Computed values

## tetragonal NiSi$_{3}$P$_{4}$ in I$\bar{4}$2m
HSE06 results
calculated VBM–CBM gap: 0.9 eV

## orthorhombic silica in Pmmn
r2SCAN results
calculated VBM–CBM gap: 6.2 eV
measured: SiO2 (phase not stated): band gap = 9.0 eV (indirect)

## trigonal Mg$_{3}$Ni$_{4}$Sn$_{2}$ in P$\bar{3}$m1
r2SCAN results
calculated VBM–CBM gap: 0.0 eV

## tetragonal NpI$_{4}$Cl in I4/m
HSE06 results
calculated VBM–CBM gap: 0.7 eV

## orthorhombic Li$_{2}$PdRhF$_{8}$ in Cmmm
HSE06 results
calculated VBM–CBM gap: 1.9 eV

## quadruple perovskite ErCu₃Fe₄O₁₂
HSE06 results
remark: 4f levels left out
calculated VBM–CBM gap: 2.0 eV

## Na5US5 in C2/m
HSE06 results
calculated VBM–CBM gap: 2.7 eV

## monoclinic Tl$_{2}$MnCl$_{5}$ in Cm
HSE06 results
calculated VBM–CBM gap: 1.9 eV

## CrPa(PO4)2 in C2/m
HSE06 results
calculated VBM–CBM gap: 3.1 eV

## cubic Ba$_{2}$MgIrO$_{6}$ in Fm$\bar{3}$m
HSE06 results
calculated VBM–CBM gap: 1.6 eV

## orthorhombic La$_{3}$O$_{2}$N in Pnma
r2SCAN results
calculated VBM–CBM gap: 0.0 eV

## Cr2Fe5 in I4/mmm
r2SCAN results
calculated VBM–CBM gap: 0.0 eV

## tetragonal La$_{2}$Pd$_{4}$BiAs$_{3}$ in P$\bar{4}$m2
r2SCAN results
calculated VBM–CBM gap: 0.0 eV

## RbAs4O6F in P6/mmm
r2SCAN+rVV10 results
calculated VBM–CBM gap: 3.7 eV

## triclinic C$_{17}$H$_{14}$N$_{2}$O$_{2}$ in P$\bar{1}$
HSE06 results
calculated VBM–CBM gap: 3.5 eV

## IrPd2Al4 in Cmmm
r2SCAN results
calculated VBM–CBM gap: 0.0 eV